DFT results

crystal & space group & case & method & remark & result \\
\hline
ZnInGaO4 & R3m & interstitial H, ordered model, charge +1, no free-carrier scattering, 1e20 defects/cm³ & PBEsol (partly with r2SCAN force constants) + T-matrix and Boltzmann transport & the same calculation in r2SCAN missed its lab check on dopants that give free carriers; the defect's scattering is probably a little low; the real, disordered material conducts heat much less well; rough, as an atom is too loosely held to be harmonic & lattice thermal conductivity perpendicular to the c axis at 300 K 18.3 W/m·K; phonon thermal conductivity parallel to the c-axis at T = 300 K 13.8 W/m·K \\
diamond cubic Si & - & substitutional hydrogen, charge +1, H relaxed off the site, like an interstitial beside a vacancy, no free-carrier scattering & PBEsol (partly with r2SCAN force constants) + T-matrix and Boltzmann transport & the same calculation in r2SCAN missed its lab check on dopants that give free carriers; from a small supercell, whose images affect the defect strongly; rough, as an atom is too loosely held to be harmonic; sensitive to a small gap between the defect's levels & lattice thermal conductivity at 300 K for a defect concentration of 1 × 10¹⁷ cm⁻³ 127 W/m·K; phonon heat conductivity for 1 × 10¹⁸ defects per cubic centimetre at 300 K 113 W/m·K; k$_L$ (300 K, defect conc. 1e19 cm⁻³) 75.8 W/m·K; lattice thermal conductivity at 300 K for a defect concentration of 1 × 10²⁰ cm⁻³ 29.6 W/m·K \\
3C-SiC & #216 & hydrogen-for-carbon substitution, charge +1, H relaxed off the site, like an interstitial beside a vacancy, no free-carrier scattering & HSE06 (partly with r2SCAN force constants) + T-matrix and Boltzmann transport & the same calculation in r2SCAN missed its lab check on dopants that give free carriers; the defect's scattering is probably a little low; may not be converged in the phonon mesh; rough, as it's largely extrapolated to long waves; from a small supercell, whose images affect the defect strongly & κ$_L$ at 300 K with 1 × 10²¹ defects/cm³ 62.8 W/m·K \\
rutile SnO$_2$ & #136 & sodium-for-tin substitution, charge -3, no free-carrier scattering, 1e20 defects/cm³, averaged over directions & PBEsol (partly with r2SCAN force constants) + T-matrix and Boltzmann transport & the same calculation in r2SCAN missed its lab check on dopants that give free carriers; the defect's scattering is probably a little low; the change in the bonds probably reaches beyond the atoms calculated & phonon thermal conductivity k$_{ph}$ at 300 K for a Casimir length of 20 nm 8.47 W/m·K; phonon thermal conductivity k$_{ph}$ at 300 K for a Casimir length of 100 nm 14.3 W/m·K; phonon thermal conductivity k$_{ph}$ at 300 K for a Casimir length of 1000 nm 21.4 W/m·K \\
α-Al$_2$O$_3$ & #167 & arsenic-for-oxygen substitution, charge -1, no free-carrier scattering, 1e20 defects/cm³, averaged over directions & r2SCAN + T-matrix and Boltzmann transport & this method missed its lab check on dopants that give free carriers; the defect's scattering is probably a little low & phonon thermal conductivity k$_{ph}$ at 300 K for a Casimir length of 20 nm 9.69 W/m·K; phonon thermal conductivity k$_{ph}$ at 300 K for a Casimir length of 100 nm 14.3 W/m·K; phonon thermal conductivity k$_{ph}$ at 300 K for a Casimir length of 1000 nm 20.4 W/m·K \\
2H-AlN & - & chlorine-for-nitrogen substitution, charge +2, no free-carrier scattering, 1e20 defects/cm³, averaged over directions & r2SCAN + T-matrix and Boltzmann transport & this method missed its lab check on dopants that give free carriers; the defect's scattering is probably a little low & lattice thermal conductivity at 300 K with defect scattering from force-constant changes only 196 W/m·K \\
GaSb-I & - & tin-for-gallium substitution, charge +1, no free-carrier scattering, 1e20 defects/cm³ & HSE06 (partly with r2SCAN force constants) + T-matrix and Boltzmann transport & the same calculation in r2SCAN missed its lab check on dopants that give free carriers; the defect's scattering is probably a little low & lattice thermal conductivity at 300 K with defect scattering from force-constant changes only 37.9 W/m·K \\
cubic BAs & F-43m & N on As's site, charge -1, 1 unpaired electron, N relaxed off the site, no free-carrier scattering & HSE06 (partly with r2SCAN force constants) + T-matrix and Boltzmann transport & the same calculation in r2SCAN missed its lab check on dopants that give free carriers; leaves out scattering by the defect's spin or reorientation; from a small supercell, whose images affect the defect strongly & lattice thermal conductivity at 300 K for a defect concentration of 1 × 10¹⁷ cm⁻³ 1590 W/m·K; phonon heat conductivity for 1 × 10¹⁸ defects per cubic centimetre at 300 K 1320 W/m·K; k$_L$ (300 K, defect conc. 1e19 cm⁻³) 558 W/m·K; lattice thermal conductivity at 300 K for a defect concentration of 1 × 10²⁰ cm⁻³ 150 W/m·K; κ$_L$ at 300 K with 1 × 10²¹ defects/cm³ 50.7 W/m·K \\
cubic InAs & #216 & fluorine interstitial, charge -1, no free-carrier scattering & HSE06 (partly with r2SCAN force constants) + T-matrix and Boltzmann transport & the same calculation in r2SCAN missed its lab check on dopants that give free carriers; the defect's scattering is probably a little low & lattice thermal conductivity at 300 K for a defect concentration of 1 × 10¹⁷ cm⁻³ 27.2 W/m·K; phonon heat conductivity for 1 × 10¹⁸ defects per cubic centimetre at 300 K 27.0 W/m·K; k$_L$ (300 K, defect conc. 1e19 cm⁻³) 25.1 W/m·K; lattice thermal conductivity at 300 K for a defect concentration of 1 × 10²⁰ cm⁻³ 18.1 W/m·K; κ$_L$ at 300 K with 1 × 10²¹ defects/cm³ 9.00 W/m·K \\
corundum-type Ga$_2$O$_3$ & - & arsenic-for-gallium substitution, charge +2, no free-carrier scattering, 1e20 defects/cm³, averaged over directions & r2SCAN + T-matrix and Boltzmann transport & this method missed its lab check on dopants that give free carriers & lattice thermal conductivity κ$_L$ at 300 K in the mass-only approximation for defect scattering 16.3 W/m·K \\
diamond (C) & - & substitutional yttrium, neutral, 1 unpaired electron & r2SCAN + T-matrix and Boltzmann transport & this method missed its lab check; leaves out scattering by the defect's spin or reorientation; rough, as it's largely extrapolated to long waves; rough, as a distortion around the defect is nearly unstable & κ$_L$ at 300 K with 1 × 10²¹ defects/cm³ 56.7 W/m·K \\
wurtzite GaN & #186 & iridium-for-gallium substitution, charge +2, no free-carrier scattering, averaged over directions & r2SCAN + T-matrix and Boltzmann transport & this method missed its lab check on dopants that give free carriers; the defect's scattering is probably a little low & lattice thermal conductivity at 300 K for a defect concentration of 1 × 10¹⁷ cm⁻³ 239 W/m·K; phonon heat conductivity for 1 × 10¹⁸ defects per cubic centimetre at 300 K 229 W/m·K; k$_L$ (300 K, defect conc. 1e19 cm⁻³) 179 W/m·K; lattice thermal conductivity at 300 K for a defect concentration of 1 × 10²⁰ cm⁻³ 84.9 W/m·K; κ$_L$ at 300 K with 1 × 10²¹ defects/cm³ 28.3 W/m·K \\
beta-Si3N4 & P63/m & Ga on Si's site, charge -1, no free-carrier scattering, 1e20 defects/cm³, averaged over directions & r2SCAN + T-matrix and Boltzmann transport & this method missed its lab check on dopants that give free carriers; the defect's scattering is probably a little low; this method makes the pure crystal's conductivity far too high & phonon thermal conductivity k$_{ph}$ at 300 K for a Casimir length of 20 nm 17.8 W/m·K; phonon thermal conductivity k$_{ph}$ at 300 K for a Casimir length of 100 nm 33.7 W/m·K; phonon thermal conductivity k$_{ph}$ at 300 K for a Casimir length of 1000 nm 58.6 W/m·K \\
MgO & #225 & arsenic-for-oxygen substitution, charge +1, 2 unpaired electrons, no free-carrier scattering, 1e20 defects/cm³ & PBEsol (partly with r2SCAN force constants) + T-matrix and Boltzmann transport & the same calculation in r2SCAN missed its lab check on dopants that give free carriers; the defect's scattering is probably a little low; leaves out scattering by the defect's spin or reorientation & lattice thermal conductivity at 300 K with defect scattering from force-constant changes only 34.6 W/m·K \\
diamond-cubic Ge & Fd-3m & Mo on Ge's site, neutral, 2 unpaired electrons, 1e20 defects/cm³ & r2SCAN + T-matrix and Boltzmann transport & this method missed its lab check; leaves out scattering by the defect's spin or reorientation & lattice thermal conductivity κ$_L$ at 300 K in the mass-only approximation for defect scattering 58.1 W/m·K; lattice thermal conductivity at 300 K with defect scattering from force-constant changes only 42.0 W/m·K \\
cubic InP & #216 & carbon-for-indium substitution, charge +1, no free-carrier scattering & r2SCAN + T-matrix and Boltzmann transport & this method missed its lab check on dopants that give free carriers; the defect's scattering is probably a little low & lattice thermal conductivity at 300 K for a defect concentration of 1 × 10¹⁷ cm⁻³ 64.0 W/m·K; phonon heat conductivity for 1 × 10¹⁸ defects per cubic centimetre at 300 K 62.1 W/m·K; k$_L$ (300 K, defect conc. 1e19 cm⁻³) 50.2 W/m·K; lattice thermal conductivity at 300 K for a defect concentration of 1 × 10²⁰ cm⁻³ 24.8 W/m·K; κ$_L$ at 300 K with 1 × 10²¹ defects/cm³ 10.1 W/m·K \\